Simulation summary

r2SCAN+rVV10 predicts that HfS2Br2 (P-1, No. 2) has a mean Bader charge (Hf) of 2.19 e, a mean Bader charge (S) of -0.49 e and a mean Bader charge (Br) of -0.60 e. r2SCAN predicts that Ti3Mn2Al (P4/mmm, No. 123) has a mean Bader charge (Ti) of 1.11 e, a mean Bader charge (Mn) of -1.30 e and a mean Bader charge (Al) of -0.72 e. r2SCAN+rVV10 gives CuNiMnTe3 (P21/m, No. 11) a mean Bader charge (Cu) of 0.15 e, a mean Bader charge (Ni) of -0.10 e, a mean Bader charge (Mn) of 0.86 e and a mean Bader charge (Te) of -0.30 e. r2SCAN predicts that NiCo2PdTe6 (R3, No. 146) has a mean Bader charge (Ni) of 0.12 e, a mean Bader charge (Co) of 0.23 e, a mean Bader charge (Pd) of -0.15 e and a mean Bader charge (Te) of -0.07 e.